DFT results

Q: What does r2SCAN+rVV10 give for a surface Si atom (bonded to 4 Ti and 3 Si, and to Zn of the adsorbate; level with the adsorbate-free surface's top heavy atom; one of 2 alike) beside intact adsorbed ZnEt2 on bare, unpassivated (001) surface of the C54 polymorph of TiSi₂ (coverage 0.64 per nm²) (remark: the thin slab distorts; the surface is metastable, as it has a lower form)?
A: The d_min(Si–Ti) is 2.50 Å, the longest Si-Ti bond distance is 2.83 Å, the Si-Si bond length (min) is 2.53 Å, the longest Si–Si bond is 2.60 Å and the r(Si_surf–Zn_ads) is 2.42 Å.